{"compound": "α-cristobalite SiO2(101) with a single-silanol density of 4.9 nm⁻²", "system": "band of the O-H stretch of OH bonded to Si (one mode per cell) at the reacting site after the step O-SiMe3* + BCl3 → O-BCl2* + SiMe3Cl (earlier: SiMe3(NMe2) binds at O-H and loses NMe2 as HNMe2), in-plane cell area of 1.6 nm²", "method": "DFT-PBEsol", "remark": "the product may have lower forms", "mean bond distance of the stretching bonds [Å]": 0.973}